| Crystal | Case | Method | Remark | Net W growth per cycle (400 °C) [atoms/nm²] |
|---|---|---|---|---|
| thermal atomic layer deposition of W on W(110) from W(CO)₆ and N₂H₄, with W(CO)₆ dosed first | doses: 10 Pa for 2 s then 100 Pa for 10 s, with 5 s purges | a mean-field microkinetic model on r2SCAN+rVV10//rev-vdW-DF2 (worse than guessing on published processes) | this model missed its lab check; the model has no sink for the precursor's carbon, so any that stays limits growth; saturation is unsure, as dense layers rebuild the surface; no growth of W; that may be false, as this functional puts deposition too far uphill | 0.00 |